Simulation summary

Task: estimate the DFT (PBEsol) result for the band of the rock of CH2 bonded to C and Ru (mixed with the bend of OH bonded to two Al; twist of CH2 bonded to C and Ru; the 3rd highest in wavenumber of 3 such; one mode per cell) at the reacting site after the step Ru(dmbd)(CO)3 → Ru(dmbd)(CO)2* + CO (dmbd = 2,3-dimethylbutadiene) on hydroxyl-terminated α-Al2O3(0001) (15.3 μ-OH/nm²) (1.4 nm² per periodic cell) (remark: such values missed their lab check in r2SCAN+rVV10; the product may have lower forms).
Answer: harmonic vibrational wavenumber ν̃ 747 cm⁻¹